Calculated properties

When an O vacancy with added N near the interface of amorphous Al2O3 on bixbyite In2O3(001) (5.2 Å into the amorphous Al2O3 from interface 1) is calculated with r2SCAN (remark: one site in one model; the passivant doesn't stay bonded at the defect; includes a wider rearrangement of the stack; the same calculation in HSE06 missed its lab check), the ε(+4/+3) relative to the valence band maximum of bixbyite In2O3 is 0.75 eV.